{"formula": "kilchoanite (tricalcium disilicate)", "case": "electron transport", "xc": "HSE06 + spin-orbit coupling", "Seebeck coefficient at 600 K (doping 1e+18 per cm³) [μV/K]": -495, "Seebeck coefficient at 600 K (doping 1e+19 per cm³) [μV/K]": -299, "Seebeck coefficient at 600 K (doping 1e+20 per cm³) [μV/K]": -125}
{"formula": "TeSe2", "sg": "P-3m1", "case": "electrons", "xc": "HSE06 + spin-orbit coupling", "Seebeck coefficient at 600 K (doping 1e+18 per cm³) [μV/K]": -57, "Seebeck coefficient at 600 K (doping 1e+19 per cm³) [μV/K]": -126, "Seebeck coefficient at 600 K (doping 1e+20 per cm³) [μV/K]": -83}
{"formula": "Sr4HfO6", "sg": "R-3c, rhombohedral", "case": "electron transport", "xc": "HSE06 + spin-orbit coupling", "Seebeck coefficient at 600 K (doping 1e+18 per cm³) [μV/K]": -755, "Seebeck coefficient at 600 K (doping 1e+19 per cm³) [μV/K]": -557, "Seebeck coefficient at 600 K (doping 1e+20 per cm³) [μV/K]": -358, "Seebeck coefficient at 600 K (doping 1e+21 per cm³) [μV/K]": -159}
{"formula": "zinc selenate", "sg": "Cmcm, orthorhombic", "case": "electron transport", "xc": "r²SCAN + spin-orbit coupling", "Seebeck coefficient at 600 K (doping 1e+18 per cm³) [μV/K]": -464, "Seebeck coefficient at 600 K (doping 1e+19 per cm³) [μV/K]": -270, "Seebeck coefficient at 600 K (doping 1e+20 per cm³) [μV/K]": -104}